DFT results

According to r²SCAN, a Ga atom (bonded to 4 O; 3.64 Å from the defect) at interstitial H (charge -1; as H on metal; nearest metals In at 1.7 Å, Ga at 2.4 Å, Ga at 2.9 Å, In at 2.9 Å and In at 3.2 Å) in a-InGaZnO (In:Ga:Zn = 3:1:1) (remark: such values missed their lab check; a learned potential made the glass; usually not the lowest form at this charge) has a ⁷¹Ga quadrupolar coupling constant C_Q of -23.5 MHz and an EFG asymmetry parameter η of 0.43.

At the rev-vdW-DF2 level, NH adlayer on the Ir(100) surface (1.19 nm² cell) (remark: lies above a mixture of thinner and denser layers in rev-vdW-DF2) shows a surface work function at 11.8 adsorbates/nm² of 3.93 eV and a mean atoms-in-molecules (Bader) net charge per adsorbate at 11.8 per square nanometre of -0.54 e.

At the rev-vdW-DF2 level, the reaction H2* → 2 H* on Ru(10-15) precovered with 2.4 acac per nm² (1.69 nm² cell, acac: acetylacetonate) (remark: not checked against measurements; it may split as it lands) shows a reaction energy E_rxn, non-interacting separate adsorbates of -0.58 eV.

According to r2SCAN+rVV10, HBr-covered tetragonal SrTiO3(001), SrO-terminated, at 9.9 HBr per nm², starting from the bare surface (1.21 nm² cell) (remark: a lower structure may exist; a rebuilt layer, which a real surface needn't reach) has a valence band edge of the top half of the slab, referenced to the vacuum level of -7.64 eV and a lowest unoccupied state in the upper half of the slab, referenced to the vacuum level of -5.43 eV.

According to PBEsol on r2SCAN geometries, one impact of a neutral 25 eV Ar atom on H-terminated Si(111) with 5.2 H per nm² replaced by Cl (incident along the normal, on a line that passes 1.16 Å from Cl 2.0 Å above the top and 1.16 Å from Si 0.1 Å below the top, slab at 0 K, at the moment of the greatest force on the projectile) (remark: not checked against measurements; one trajectory, not a mean) has a potential energy change ΔE_pot from the resting slab and far-off projectile of 7.45 eV.

At the ωB97M-V/SMD//B3LYP-D4 level, W–O bond cleavage in WO2(OH)-OWO2OH (a cluster model of WO3) by F⁻ in aqueous solution (1 further explicit water, etchant at 1 mol/L, a path on which the metal first binds the new group) (remark: this method missed its lab check; in ωB97M-V/SMD it lies below a neighboring minimum, so is no barrier from that side; includes the metal's uptake of water; the metal may hold too few waters; with so few waters the separated reactants lie too high, so the etchant seems too reactive; forms with a further bridge, which can be much lower, were left out) shows a Gibbs energy of the second transition state relative to the separated reactants (W-O forms, W-O breaks and H transfer, 25 °C) of -64.2 kJ/mol.

According to r2SCAN on HSE06 geometries, Cr on Hf's site in HfZrO4 (Pc) (polar orthorhombic phase, Hf and Zr in alternate (001) planes, charge -2, spin 2, about C1 symmetry, nucleus: O with 2 Zr at 2.06 to 2.18 Å and 1 Hf at 2.11 Å, 2.5 Å from the atom with the most spin) (remark: the sign means little, as η is near 1) has an oxygen-17 quadrupole coupling constant (QCC) of 1.40 MHz.

According to rev-vdW-DF2, N-terminated ε-TaN(10-11) with one Ta atom 3.3 Å below the surface replaced by Ga has a Δz of Ga from the topmost clean-surface atoms (positive outward) of -3.05 angstrom, an off-site displacement of Ga of 0.34 angstrom, a distance from the gallium atom to its nearest nitrogen neighbor of 1.99 angstrom, a distance from the gallium atom to its nearest tantalum neighbor of 2.65 angstrom, a Bader effective charge of Ga of 0.99 e and a largest atomic displacement in the host lattice of 0.14 angstrom.

At the RPBE level, diffusion of the pair of substitutional Cl and a vacancy on Al sites along the (211) twin boundary in θ-CuAl2 (remark: not checked against measurements; a lower path may exist) shows an energy barrier to migration along [01-1] of 1.03 eV, an in-plane diffusion barrier ⊥ [01-1] of 1.03 eV, a minimum migration barrier over directions, relative to the bulk value of -0.07 eV and a migration barrier in the easiest direction minus the bulk's, plus the segregation energy of -0.58 eV.

According to r2SCAN+rVV10//rev-vdW-DF2, the reaction of adsorbed NH2 with adsorbed O to form adsorbed NH and OH on the Si-terminated (210) surface of HfSi (lattice constants b < c < a) (remark: not checked against measurements) has a reaction energy E_rxn, non-interacting separate adsorbates of 0.23 eV.

According to LAK on r2SCAN geometries, an O atom (bonded to 1 Ga and 2 Zn; to 1 Ga and 3 Zn without the defect; 3.38 Å from the defect) at interstitial H (charge +1; as a hydroxyl; nearest metals Zn at 2.5 Å, Zn at 2.5 Å, Ga at 2.7 Å, Zn at 2.9 Å and Zn at 3.3 Å) in amorphous gallium zinc oxide with an atomic Ga:Zn ratio of 1:5 (remark: such values missed their lab check; a learned potential made the glass) has a ¹⁷O NMR quadrupolar coupling parameter C_Q of 4.40 MHz.

According to harmonic transition-state theory on rev-vdW-DF2, Ni(CH2CHCH2)2* → Ni(CH2CHCH2)(CH2CCH2)* + H* on the Ni-terminated (100) surface of δ-Ni2Si (b < a < c setting) with 2.9 N(CH3)2/nm² preadsorbed (1.05 nm² cell) (remark: this method missed its lab check on clean surfaces' barriers; the layer rearranges into a higher form than its reference, and a lower one may exist; may be too fast, as any rise to the separated fragments isn't counted) has a log10 of the reactive sticking coefficient at 300 °C, neglecting site blocking by the layer of -0.1.

At the RPBE//rev-vdW-DF2 level, the step Rh(acac)3* → Rh(CH3C(O)CHC(CH2)O)(acac)2* + H* on the (211) face of rhodium precovered by 4.5 Si atoms per nm² (1.78 nm² cell, acac: acetylacetonate) shows an energy of the activated complex relative to the reactant in the gas phase of 1.57 eV and a change in apparent activation energy relative to the clean surface, both measured from the gas phase of 0.23 eV.

According to HSE, a pair made of an Al-for-Hf substitution and a Si-for-Hf substitution in baddeleyite-type hafnium oxide (charge 0, spin 1/2, about C1 symmetry, nucleus: O with 4 Hf at 2.14 to 2.32 Å, 2.49 Å from the atom with the most spin) (remark: a lower, rearranged state exists) has an isotropic hyperfine parameter a for ¹⁷O of -14.3 MHz, an anisotropic ¹⁷O hyperfine coupling constant b (A∥ = a + 2b) of -7.06 MHz, an oxygen-17 quadrupole coupling constant (QCC) of -0.80 MHz, an EFG asymmetry parameter η of 0.39, a spin density integrated over the atom's Voronoi cell of 0.039 electrons and a l = 0 projected spin population in the atom's PAW sphere of 0.002 electrons.

According to B3LYP-D4/C-PCM, the second transition state in the aqueous cleavage of the Si-H bond of Si-H at a corner of a ten-atom cage cut from silicon and capped with H, as on a (111) face (a cluster model of silicon) by NH2O⁻ (3 further explicit waters, etchant at 1 mol/L, associative path; at this point: Si-H breaks) has a silicon–hydrogen separation along the bond to the leaving group of 2.683 angstrom and an imag. freq. (abs. value) of 207 cm⁻¹.

According to DD-PBE0 on HSE06 geometries, a Zr-for-La substitution in hexagonal lanthanum oxide (charge 0, spin 1/2, about Cs symmetry, nucleus: O with 1 Zr at 2.15 Å and 3 La at 2.32 to 2.37 Å, 2.15 Å from the atom with the most spin) (remark: this charge is never the stable one; the sign means little, as η is near 1) has an oxygen-17 quadrupole coupling constant (QCC) of -1.22 MHz.

At the rev-vdW-DF2 level, the reaction CH3N(CH2)CH2CH2N(CH3)CH3* → CH3N(CH)CH2CH2N(CH3)CH3* + H* on Al-terminated Ni2Al3(10-11) (remark: this method missed its lab check; the barrier may be too low, as DFT didn't follow the whole path) shows an intrinsic activation energy of the surface step, from the adsorbed reactant of 1.22 eV.

At the ωB97M-V//ωB97X-D3(BJ) level, HfF3I + HI → HfF2I2 + HF (gas-phase protonolysis) (remark: this method missed its lab check on activation energies; the saddle lies below the separated products) shows a ΔH‡(298 K) relative to separated reactants on the singlet surface of 34.5 kJ/mol.

At the rev-vdW-DF2//r2SCAN+rVV10 level, the ligand transfer F* + SiCl4 → Cl* + SiFCl3, which hands Cl to a top Zr atom (originally bonded to 6 F; already with 2 Cl in place of as many F) on β-ZrF4(100) (1.54 nm² cell) (remark: not checked against measurements) shows an energy of adsorption before the reaction step (negative if bound) of -0.41 eV and an energy of the adsorbed product state with respect to the separated reactants of 0.42 eV.

At the PBEsol ΔSCF on HSE06 geometries level, a Si atom (bonded to 2 O at 1.59 to 1.60 Å and 2 N at 1.65 to 1.83 Å; 2.8 Å from the defect's centre; 3.9 Å into the amorphous Si2N2O from the interface) at an O vacancy (charge +2; 2.8 Å into the amorphous Si2N2O from the interface) in a stack of Si2N2O/Si(001) stack (remark: atoms' shifts narrowly missed their lab check; one small model of the interface; the frozen core made Si's shifts 12% too large in test molecules; includes this model's interface dipole) shows a Si 2p core-level shift relative to the mean binding energy inside defect-free Si of 3.90 eV, an initial-state term of the Si 2p XPS chemical shift, measured from the mean peak position within the Si layer of the defect-free model of 2.15 eV and a contribution of final-state effects to ΔEB(Si 2p), measured from the mean EB inside the Si without the defect of 1.75 eV.

According to harmonic transition-state theory on RPBE//rev-vdW-DF2, HCOOH* dissociation to COOH* + H* on (CH3)3CN/Mo(110) with 2.9 (CH3)3CN species/nm² (1.75 nm² cell) (remark: the reactant is unbound in this method, so this means little) has a decadic logarithm of the forward rate coefficient in s⁻¹ at 200 °C of 13.0, a decadic logarithm of the forward rate coefficient in s⁻¹ at 300 °C of 13.1 and a decadic logarithm of the forward rate coefficient in s⁻¹ at 400 °C of 13.1.

According to r2SCAN on HSE06 geometries, a pair made of a Cl-for-O substitution and a Mg-for-Al substitution in α-alumina (R-3c, rhombohedral) (charge +1, spin 1/2, about C1 symmetry, nucleus: Al with 5 O at 1.77 to 2.02 Å and 1 Cl at 2.26 Å, 2.02 Å from the atom with the most spin) (remark: this charge is never the stable one; the sign means little, as η is near 1) has a ²⁷Al quadrupolar coupling constant of -5.38 MHz.

According to r²SCAN, Nb on Zr's site in ZrO2 (Pca21) (remark: the spin is unsure) has a local magnetic moment on the Nb atom in charge state -4, within its PAW sphere of 0.75 Bohr magnetons.

At the r2SCAN ΔSCF level, an O atom (neighbours Ga at 1.85 Å (which has 4 O), Ga at 2.00 Å (6 O), Zn at 2.04 Å (4 O), Zn at 2.18 Å (3 O); 2.87 Å from the defect) at an O vacancy (charge 0; the missing O was bonded to 1 Ga and 2 Zn; nearest metals Zn at 1.4 Å, Ga at 1.7 Å, Zn at 1.9 Å, Ga at 3.1 Å and Ga at 3.4 Å) in amorphous gallium zinc oxide with an atomic Ga:Zn ratio of 1:1 (remark: not checked against measurements; a learned potential made the glass) shows an O 1s XPS binding energy shift vs. the mean over O atoms in the defect-free film of 0.13 eV.